Computed values

- Sc3Rh2Al intermetallic [P4/mmm, no. 123]: DFT-PBEsol (remark: doubtful) density of states within about 0.2 eV of the Fermi level 0.450 states/eV per atom
- FePd5 intermetallic [Cmmm, no. 65], (010) facet, film thickness 22.9 Å: hybrid DFT (HSE06) density of states within about 0.2 eV of the Fermi level 0.440 states/eV per atom, spin polarisation near the Fermi level -64.13 %, largest spin moment on one atom 3.849 μB
- Mg2IrZn2 intermetallic [C2/c, no. 15]: DFT-PBEsol density of states within about 0.2 eV of the Fermi level 0.375 states/eV per atom, shear modulus (Hill average) 40.99 GPa, Young's modulus (Hill average) 107.4 GPa, Poisson's ratio (Hill average) 0.310, longitudinal speed of sound in a polycrystal 4.309 km/s, transverse speed of sound in a polycrystal 2.260 km/s
- Ni4AgAl5 intermetallic [P4/mmm, no. 123], (110) facet, film thickness 8.1 Å: BEEF-vdW density of states within about 0.2 eV of the Fermi level 0.457 states/eV per atom